DFT results

| crystal | symmetry | functional | result |
|---|---|---|---|
| Au2Ta | P63/mmc, #194 | PET-OMat-S (machine-learned potential) | isotropic shear modulus μ (Hill approximation) 44.59 GPa; Young's modulus E in the Hill approximation 123.9 GPa; stiffness matrix element C11 270.1 GPa; stiffness matrix element C12 179.5 GPa; stiffness matrix element C13 118.5 GPa; stiffness matrix element C33 311.8 GPa |
| InCuMg2Se4 | Cm, #8 | GGA-PBEsol | isotropic shear modulus μ (Hill approximation) 16.64 GPa; Young's modulus E in the Hill approximation 45.16 GPa; Poisson's ratio (Hill) 0.357; longitudinal wave speed c_L in a polycrystal 4.082 km s⁻¹; aggregate shear-wave velocity V_S 1.925 km s⁻¹; elastic Debye temperature θ_D 220.3 K |
| InAlSe2 | C2/c | PET-OMat-S (machine-learned potential) | isotropic shear modulus μ (Hill approximation) 6.90 GPa; Young's modulus E in the Hill approximation 17.69 GPa; Poisson's ratio (Hill) 0.282; longitudinal wave speed c_L in a polycrystal 2.287 km s⁻¹; aggregate shear-wave velocity V_S 1.261 km s⁻¹; elastic Debye temperature θ_D 136.7 K |
| SrBiPO6 | P312 | MACE-MPA-0 (machine-learned potential) | isotropic shear modulus μ (Hill approximation) 44.02 GPa; Young's modulus E in the Hill approximation 114.2 GPa; stiffness matrix element C11 216.9 GPa; stiffness matrix element C12 111.2 GPa; stiffness matrix element C13 41.78 GPa; stiffness matrix element C33 106.4 GPa |
| La2CuZnAl6 | P4mm | GGA-PBEsol | isotropic shear modulus μ (Hill approximation) 52.31 GPa; Young's modulus E in the Hill approximation 129.8 GPa; stiffness matrix element C11 145.3 GPa; stiffness matrix element C12 34.62 GPa; stiffness matrix element C13 65.99 GPa; stiffness matrix element C33 127.2 GPa |
| Zn4Hg2SeTe5 | P3m1, #156 | PET-OMAD-S (machine-learned potential) | isotropic shear modulus μ (Hill approximation) 18.17 GPa; Young's modulus E in the Hill approximation 48.21 GPa; stiffness matrix element C11 71.60 GPa; stiffness matrix element C12 31.44 GPa; stiffness matrix element C13 31.12 GPa; stiffness matrix element C33 88.54 GPa |
| YAgPb2S4 | P2/m | PET-OMat-S (machine-learned potential) | isotropic shear modulus μ (Hill approximation) 23.14 GPa; Young's modulus E in the Hill approximation 61.29 GPa; Poisson's ratio (Hill) 0.325; longitudinal wave speed c_L in a polycrystal 3.750 km s⁻¹; aggregate shear-wave velocity V_S 1.911 km s⁻¹; elastic Debye temperature θ_D 220.3 K |
| Mo2CdMgN4 | P-3m1, #164 | PET-OMat-S (machine-learned potential) | isotropic shear modulus μ (Hill approximation) 96.28 GPa; Young's modulus E in the Hill approximation 251.7 GPa; stiffness matrix element C11 437.5 GPa; stiffness matrix element C12 144.6 GPa; stiffness matrix element C13 97.17 GPa; stiffness matrix element C33 410.1 GPa |